ωB97X-D3(BJ) predicts that gaseous Nb(OMe)⁺ (quartet, cation of: methoxoniobium) has a Nb-O distance of 1.769 Å.
ωB97X-D3(BJ) predicts that gaseous Nb(O)Me (name: methyloxoniobium) has a Nb-O distance of 1.680 Å, a Nb-C distance of 2.166 Å and a C-Nb-O angle of 110 degrees.
PBE0-D3(BJ) gives gaseous NbOF3 a Nb-O distance (centre to ligand) of 1.676 Å, a Nb-F distance (centre to ligand) of 1.857 Å, an intrinsic atomic orbital charge on the central Nb of 1.97 e and a Bader charge on the central Nb of 2.85 e.
ωB97X-D3(BJ) gives gaseous NbO2Cl⁻ (doublet, anion of: chlorodioxoniobium) a Nb-O distance (center to ligand) of 1.743 Å, a Nb-Cl distance of 2.416 Å, a Cl-Nb-O angle of 119 degrees and a O-Nb-O angle of 112 degrees.
ωB97X-D3(BJ) gives gaseous NbO2F⁻ (doublet, anion of: fluorodioxoniobium) a Nb-O distance (center to ligand) of 1.748 Å, a Nb-F distance of 1.959 Å, a F-Nb-O angle of 117 degrees and a O-Nb-O angle of 112 degrees.
ωB97X-D3(BJ) predicts that gaseous NbO2F (name: fluorodioxoniobium) has a Nb-O distance (center to ligand) of 1.702 Å, a Nb-F distance of 1.909 Å, a F-Nb-O angle of 116 degrees and a O-Nb-O angle of 108 degrees.